First-principles data

gaseous Sr(C5Me5)2, name: bis(pentamethylcyclopentadienyl)strontium by ωB97M-V//ωB97X-D3(BJ) (remark: not checked against measurements; more diffuse functions might bind the anion more) → AEA 0.15 eV, negative-ion vertical detachment energy 0.18 eV